Calculated properties

pseudomorphic Al0.25Ga0.75N on GaN(0001), Al atom (bonded to 3 N at 1.85 Å; 2.1 Å from the defect's centre; 1.4 Å into the Al0.25Ga0.75N from the interface at the Ga face (0001) of GaN) at an N vacancy (charge +1; 3.5 Å into the Al0.25Ga0.75N from the interface at the Ga face (0001) of GaN) in a stack; HSE06 ΔSCF (remark: atoms' shifts narrowly missed their lab check; one small model of the interface; the alloy is an ordered stand-in; the frozen core made Al's shifts 12% off in test molecules); core-level Al 2p binding-energy shift (relative to the same atom without the defect): 0.87 eV
Al2O3/In0.5Ga0.5As(001) stack (cation-terminated substrate), Al atom (bonded to 4 O at 1.71 to 1.80 Å; 1.8 Å from the defect's centre; 1.8 Å into the amorphous Al2O3 from the interface) at an O vacancy (charge 0; at the interface) in a stack; PBEsol ΔSCF on HSE06 geometries (remark: atoms' shifts narrowly missed their lab check; one small model of the interface; the alloy is an ordered stand-in; includes a wider rearrangement of the stack; its carriers may lie in a trap of the stack's own; atoms move off their sites; the frozen core made Al's shifts 12% off in test molecules); core-level Al 2p binding-energy shift (relative to the mean line inside the amorphous Al2O3 without the defect): -0.11 eV; initial-state part of the Al 2p shift (relative to the mean line inside the amorphous Al2O3 without the defect): 0.07 eV; final-state (screening) part of the Al 2p shift (relative to the mean line inside the amorphous Al2O3 without the defect): -0.18 eV
all-amorphous Al2O3-on-In3GaZn2O8 stack, Al atom (bonded to 5 O at 1.85 to 1.93 Å; 2.3 Å from the defect's centre; 0.7 Å into the amorphous Al2O3 from the interface) at an O vacancy (charge 0; 0.4 Å into the amorphous Al2O3 from the interface) in a stack; r2SCAN ΔSCF on HSE06 geometries (remark: atoms' shifts narrowly missed their lab check; one small model of the interface; the frozen core made Al's shifts 12% off in test molecules); core-level Al 2p binding-energy shift (relative to the same atom without the defect): 0.07 eV
heterostructure of Al2O3 on 4H-SiC with (0001) substrate orientation, Al atom (bonded to 1 O at 1.79 Å, 1 C at 1.99 Å and 2 Al at 2.57 to 2.59 Å; 1.2 Å from the defect's centre; 1.2 Å into the amorphous Al2O3 from the interface at the C face (000-1) of 4H-SiC) at an O vacancy (charge -1; spin moment 1 μB; 1.8 Å into the amorphous Al2O3 from the interface at the C face (000-1) of 4H-SiC) in a stack; PBEsol ΔSCF on HSE06 geometries (remark: atoms' shifts narrowly missed their lab check; one small model of the interface; the mean of any spin-split line; the frozen core made Al's shifts 12% off in test molecules); core-level Al 2p binding-energy shift (relative to the mean line inside the amorphous Al2O3 without the defect): -2.45 eV